Simulation summary

3C-SiC (F-43m) (+1% biaxial strain in the (001) plane, other dimensions held) was studied in PET-MAD-S 1.6 (machine-learned potential), where its strain energy equals 3.090 meV per atom and its mean in-plane stress (negative in compression) equals 4.679 GPa. rhombohedral Sb (+1% biaxial strain in the (0001) plane) was studied in SevenNet-0 (machine-learned potential), where its strain energy equals 1.161 meV per atom and its mean in-plane stress (negative in compression) equals 0.563 GPa. antifluorite Li2Se (No. 225) (+2% biaxial strain in the (111) plane) was studied in PET-OMat-S (machine-learned potential), where its strain energy equals 3.294 meV per atom and its mean in-plane stress (negative in compression) equals 1.351 GPa. Within DFT-LDA, HfSiC2 (No. 115) (-2% uniaxial strain along [100]) is found to have a strain energy of 4.626 meV per atom and an axial stress under uniaxial loading (tensile positive) of -5.942 GPa.